First-principles data

r2SCAN meta-GGA run on tetragonal Ta4N3 in I4/mmm, bound H–vacancy pair, with the vacancy on the N site,, lowest-energy N site (remark: not checked against measurements; a site further from the vacancy may bind it more) finished: common logarithm of the vacancy content per matrix atom that puts half of the H in H–vacancy complexes at 100 °C = -1.1, common logarithm of the vacancy content per matrix atom that puts half of the H in H–vacancy complexes at 400 °C = -0.8, common logarithm of the vacancy content per matrix atom that puts half of the H in H–vacancy complexes at 800 °C = -0.7